| Formula | Symmetry | Method | Result |
|---|---|---|---|
| Ti<sub>2</sub>HfS<sub>2</sub>Se<sub>4</sub> | P3m1 | LDA | average DOS within approximately ±0.2 eV of the Fermi level 0.239 states/eV per atom |
| Ca<sub>6</sub>SeTe<sub>3</sub>S<sub>2</sub> | C2 | HSE06 | average bond length from Te to its 6 closest atoms 3.123 angstrom; average bond length from S to its 6 closest atoms 2.956 angstrom |